Computed values

BaHo2CuO5 [Pnma], at 600 K | r²SCAN | median phonon MFP for thermal transport 25 nm | median speed of heat-carrying phonons 2.6 km/s | median phonon scattering time for heat-carrying modes 7.3 ps
spinel MgMn2O4 [I41/amd], temperature: 300 K | r2SCAN+U | median phonon MFP for thermal transport 100 nm | median speed of heat-carrying phonons 3.9 km/s | median phonon scattering time for heat-carrying modes 21 ps